Calculated properties

LDA predicts that YCuSe2 in C2/m has a calculated E_gap of 1.14 eV.
PBEsol gives Fe2Mn2NiPdPt2 in C2/m, monoclinic a calculated E_gap of 0.00 eV.
MN12-SX predicts that As2Ba2CaCd2MgP2 in Cm, monoclinic has a calculated E_gap of 1.33 eV.
r²SCAN0 gives CsNa2As (cesium sodium arsenide) in Fm-3m, cubic a calculated E_gap of 2.32 eV.
LAK gives NbMoCo6 intermetallic in P-6m2, hexagonal a calculated E_gap of 0.00 eV.
PBEsol predicts that Pb3Sn2SSe4 in R3m (-4.5% biaxial strain in the (0001) plane) has a calculated E_gap of 0.00 eV.
LDA predicts that Si2GeSn in Pmm2 (+4.5% biaxial strain in the (001) plane) has a calculated E_gap of 0.00 eV.
PBEsol predicts that ordered Ta0.5Nb0.5N in Imm2, orthorhombic (-3% equibiaxial strain in (001)) (remark: doubtful: the gap is so narrow that the bands may be crossed or inverted) has a calculated E_gap of 0.05 eV.